DFT results

[r2SCAN] NiPd3Au2Zn2 (space group Fmmm) (remark: doubtful: the cell and its end members may not have kept one structure): ΔH_mix relative to Ni2AuZn (P4/mmm) and Pd2AuZn (P4/mmm) = 21.68 meV atom⁻¹